With HSE06 on r2SCAN geometries, we obtain for an O atom (bonded to 2 In and 1 Ga; 2.39 Å from the defect) at interstitial H (charge -1; as a hydroxyl; nearest metals Ga at 2.4 Å, In at 2.6 Å, Ga at 2.8 Å, In at 3.0 Å and In at 3.1 Å) in amorphous oxide of In and Ga in the atomic ratio 2:1 (remark: such values missed their lab check; a learned potential made the glass; metals trap two of the electrons, and in HSE06 such forms are almost never as stable as charge +1) a ¹⁷O QCC (C_Q) of 5.69 MHz.